Computed values

At the v2-sregTM level, MgTiIrAl(1 1 0) (F-43m, No. 216) (4.4 Å film) shows an IP of 4.19 eV.
According to r2SCAN+D3(BJ), Rh4Zn3Sb(1 0 0) (I4/mmm, No. 139) (8.6 Å film) has an average DOS within approximately ±0.2 eV of the Fermi level of 0.451 states/eV per atom.
At the optB88-vdW level, Mn substituting for Ni (site 1 of 2) in RhNi3Al4 (P4/mmm) (1 in 12) shows an average DOS within approximately ±0.4 eV of the Fermi level of 0.477 states/eV per atom.
According to r2SCAN+D3(BJ), a neutral sulfur monovacancy (6-fold site) in Zr5P2S4 (R-3m, No. 166) (33-atom cell, from the pure elements) has a formation energy of 5.05 eV.
At the HSE06 level, a neutral vanadium monovacancy (next to 14 V) in V3Al (Cmmm, No. 65) (36-atom cell) shows an average DOS within approximately ±0.4 eV of the Fermi level of 0.773 states/eV per atom.
According to r²SCAN, bromine incorporated on the sulfur sublattice in vysotskite (palladium monosulfide) (1 in 16) has an a-axis lattice constant of 6.512 Å, a lattice parameter c of 6.670 Å, an avg. dopant–NN distance (4 neighbors) of 2.504 Å and a relative variation of the volume per atom of 1.711 %.
At the r²SCAN level, Rh7Pt2 (P-31m, No. 162) shows a V/N of 14.1 Å³ per atom.
At the PBEsol level, Fe7Si(1 0 0) (I4/mmm, No. 139) (7.9 Å film) shows an average DOS within approximately ±0.2 eV of the Fermi level of 1.007 states/eV per atom, a spin polarisation in the vicinity of the Fermi level of -6.84 % and a largest local magnetic moment (spin contribution) of 2.527 μ_B.
At the r²SCAN level, rocksalt strontium monosulfide(0 0 1) (12.0 Å film) shows an IP of 4.74 eV.
According to PBEsol, Na2ScSbSe2S2 (P2/m, No. 10) has a crystal density of 4.003 g/cm^3, an avg. NN distance r_NN of 2.723 Å, an a-axis lattice constant of 6.854 Å, a lattice parameter b of 3.911 Å, a lattice parameter c of 7.113 Å and an angle between the a and c axes of the conventional cell of 108.9 °.
At the PBE0-1/3 level, nickel incorporated on the hafnium sublattice in cubic trihafnium tetranitride (I-43d, No. 220) (1 in 12) (remark: doubtful: the moment doesn't fit the electron count, so bands are partly filled on this k-mesh) shows a computed widest band gap in the vicinity of the Fermi level of 0.785 eV, a computed energy separation between the highest filled and lowest empty states of 0.000 eV, a total spin magnetic moment of the cell of 0.750 μ_B and a largest local magnetic moment (spin contribution) of 1.543 μ_B. In the lab, undoped Hf3N4 (cubic Th3P4 type, I-43d) shows a band gap of 1.8 eV (nearly direct; spectroscopy combined with theory, soft X-ray spectroscopy).
According to AM05, RhPSe (P2_13, No. 198) (remark: doubtful: it includes the strain energy of another functional's geometry) has a formation energy from the elements of -0.70 eV per atom.